Simulation summary

- the gas-phase ligand exchange SiH3OCH3 + AlH3 → SiH4 + AlH2(CH3O): transition-state theory with Eckart tunneling on r2SCAN-D4//ωB97X-D3(BJ) (remark: not checked against measurements; overstated, as the saddle lies below the reactants) log₁₀ of the rate coefficient in cm³ molecule⁻¹ s⁻¹ at 100 °C in the high-pressure limit -9.3, log₁₀ of the rate coefficient in cm³ molecule⁻¹ s⁻¹ at 200 °C in the high-pressure limit -9.3, log₁₀ of the rate coefficient in cm³ molecule⁻¹ s⁻¹ at 300 °C in the high-pressure limit -9.4, log₁₀ of the rate coefficient in cm³ molecule⁻¹ s⁻¹ at 400 °C in the high-pressure limit -9.7
- reaction AlH3(N(CH3)3)* → AlH2(N(CH3)3)* + H* on Al/Ni-terminated NiAl(110) precovered with 3.2 PF3 per nm², 0.94 nm² surface supercell: RPBE//rev-vdW-DF2 intrinsic activation energy of the surface step, from the adsorbed reactant 0.04 eV, energy of the activated complex relative to the reactant in the gas phase -0.66 eV, coverage-induced shift of the transition-state energy from its clean-surface value, both relative to the gas phase 0.29 eV
- cubic ZnS (F-43m) with Br on 1.56% of the S sites (4.0×10²⁰ cm⁻³), periodic array of neutral dopants, at the undoped r2SCAN lattice, no spin-orbit coupling: r2SCAN meta-GGA (remark: not checked against measurements) εF − εc for rigid undoped-host bands at matched electron concentration 0.732 eV, density of states at EF with the host bands unperturbed and EF shifted to give the same electron concentration 1.1e+21 per eV per cm³
- short-circuited Mo(110)/HfO2(001)/Mo(110) capacitor with a polar Pca2_1 film, 8 cation planes thick, bcc Mo strained to fit the film, abrupt single-domain model, polarization counted from cubic fluorite, with 1/2 O removed for each outermost cation at its top interface, at the top electrode: LDA on r2SCAN+rVV10 geometries (remark: the same calculation in r2SCAN+rVV10 missed its lab check; includes any change in the interface's bonding) ΔΦB for electrons (P away from electrode − P toward electrode) 0.61 eV
- amorphous Si-O-C network in which 9% of the atoms are C and none are H (model stoichiometry Si42C10O64), reaction Si-O + H2S → Si-SH + H-O of one molecule with one Si-O bond, attack at the Si of one SiO3C1 unit, 1.66 Å bond taken as typical, leaving O shared by 2 Si with a bridging angle of 129°: transition-state theory on r2SCAN+rVV10 (remark: not checked against measurements; the glass is a bond-switching model; rough, as the saddle's unstable mode wasn't resolved; a higher saddle may lie on the way; no tunnelling or back reaction) lg A at 25 °C (prefactor A in s⁻¹, incl. ZPVE contribution) 9.2, log₁₀ of the elementary-step rate constant in s⁻¹ once the molecule has reached the bond, at 400 °C -11.3, log10(r/s⁻¹) for the per-bond rate r at 400 °C and an equilibrium gas pressure of 1 bar -14.7, lg A at 400 °C (prefactor A in s⁻¹, incl. ZPVE contribution) 9.8, log₁₀ of the elementary-step rate constant in s⁻¹ once the molecule has reached the bond, at 900 °C -2.1, log10(r/s⁻¹) for the per-bond rate r at 900 °C and an equilibrium gas pressure of 1 bar -6.5
- Ag interstitial in a-ZrSiO4, most stable site in each amorphous cell, cell-averaged: HSE06 on r2SCAN geometries (remark: not checked against measurements; a learned potential made the glass) double donor level (+/2+) above Ev 0.48 eV
- baddeleyite-type HfO2, Nb-Sn pair (Nb(Hf)–Sn(Hf)), charge -2, spin 1/2, about C1 symmetry, nucleus: Hf with 7 O at 2.06 to 2.26 Å, 3.42 Å from the atom with the most spin: PBEsol on HSE06 geometries ∫(ρ↑ − ρ↓) dV over the atom's Voronoi cell 0.012 electrons
- the gas-phase protolysis Co(acac)2 + HN(CH3)2 → Co(N(CH3)2)(acac) + Hacac, Hacac: acetylacetone (enol), acac: acetylacetonate: ωB97M-V//ωB97X-D3(BJ) (remark: this method missed its lab check on transition metals' reaction enthalpies) enthalpy of reaction at 298 K 157.2 kJ mol⁻¹, reaction free energy ΔG at 100 °C and 1 bar 144.6 kJ mol⁻¹, reaction free energy ΔG at 200 °C and 1 bar 141.4 kJ mol⁻¹, reaction free energy ΔG at 300 °C and 1 bar 138.1 kJ mol⁻¹, reaction free energy ΔG at 400 °C and 1 bar 134.9 kJ mol⁻¹
- amorphous gallium-zinc oxide (1:1 Ga:Zn), Zn atom (neighbours O at 1.89, 1.94, 1.97 and 2.09 Å; nearest metal Zn at 2.90 Å; 3.49 Å from the defect) at an O vacancy (charge +2; the missing O was bonded to 1 Ga and 3 Zn; nearest metals Ga at 2.1 Å, Zn at 2.7 Å, Zn at 2.8 Å, Zn at 2.9 Å and Ga at 3.2 Å): LAK on r2SCAN geometries (remark: such values missed their lab check; a learned potential made the glass; includes a lasting rearrangement of the glass) ⁶⁷Zn quadrupole coupling constant (C_Q) 16.6 MHz, electric field gradient asymmetry parameter 0.16
- the reaction Si2H6* → SiH3SiH2* + H* on Rh(111) precovered with 11.9 F per nm², 1.01 nm² cell: harmonic transition-state theory on RPBE//rev-vdW-DF2 (remark: an adsorbed state may be short-lived; it may split as it lands; the saddle has no imaginary mode on a rigid slab; may be too fast, as any rise to the separated fragments isn't counted; a reactant or product has no intact minimum; the reactant is unbound in this method, so this means little) log10(k1/s⁻¹), forward step, T = 200 °C 10.7, log10(k1/s⁻¹), forward step, T = 300 °C 11.1, log10(k1/s⁻¹), forward step, T = 400 °C 11.3
- alpha-GaN, Cd-F pair (Cd(Ga)–F(i)), charge -1, C1 but nearly Cs symmetry, local vibrational mode: the highest of 8, mostly of atoms other than the defect's F: RPBE at r2SCAN's lattice harmonic wavenumber 813 cm⁻¹
- S-doped Si (Fd-3m, 3.12 at.% substitutional S, 1.5×10²¹ cm⁻³), periodic neutral impurities, r2SCAN lattice of the undoped host, spin-orbit coupling neglected: LAK on r2SCAN geometries (remark: not checked against measurements; its carriers are neither clearly free nor bound) computed mean height above the valence band edge of the impurity band in the forbidden gap 1.18 eV, computed lowest energy of the dopant-induced band in the gap, referenced to the top of the valence band 0.70 eV, computed upper edge of the in-gap impurity band relative to the VBM 1.40 eV, in-gap impurity band filling 97 %, dopant (S) contribution to the in-gap defect band 15 %, contribution from the neighbours of S to the impurity band in the band gap 39 %
- PbZrO3 in Pbam, Si on Pb's site, on the 4g site with 4 O neighbours at a mean 2.50 Å, with the pure elements as reservoirs: rev-vdW-DF2 with HSE06 band edges (remark: a lower state may be missing; not checked against measurements) defect formation energy with EF halfway between the VBM and CBM -1.87 eV, stable charge state q at midgap EF 2 e
- the reaction Cu(Me-amd)* → Cu* + Me-amd* on Al-terminated θ-CuAl2(001) precovered with 16.4 H per nm², 1.46 nm² cell, Me-amd: N,N'-dimethylacetamidinate: rev-vdW-DF2 (remark: the saddle has no imaginary mode on a rigid slab; the surface itself rearranges; the layer rearranges into a higher form than its reference, and a lower one may exist; the search may have missed a lower arrangement of the layer; may include a further rebuilding of the surface) length of the breaking Cu-N bond in the transition state 3.51 Å, net Bader charge of the adsorbate at the transition state -0.72 e, zero-point energy correction to the forward activation energy -0.01 eV
- 4H-SiC in P63mc, hexagonal, O-H pair (O(C)–H(i)), quasi-cubic (k) C site, total magnetic moment 1 μB for q = 0 and 0 μB for q = -1, metastable configuration for q = 0: r2SCAN meta-GGA (remark: one charge would lose its carrier to a band; from an extrapolated curve; such values missed their lab check) Franck–Condon relaxation energy in charge state -1 after a vertical transition from charge state 0 1.06 eV
- amorphous In-Zn oxide (In:Zn = 1:3), O atom (bonded to 1 In and 2 Zn; to 1 In and 3 Zn without the defect; 2.00 Å from the defect) at interstitial H (charge +1; as a hydroxyl; nearest metals Zn at 2.3 Å, Zn at 2.4 Å, Zn at 2.5 Å, Zn at 2.8 Å and In at 3.3 Å): r2SCAN meta-GGA (remark: not checked against measurements; a learned potential made the glass; includes a lasting rearrangement of the glass; without the cell's charged background, about 0.2 eV higher per unit of positive charge; with the core hole its sign may differ) initial-state chemical shift of the O 1s binding energy from its mean in the defect-free film 0.39 eV, initial-state chemical shift of the O 1s XPS binding energy from the same atom's defect-free value 0.38 eV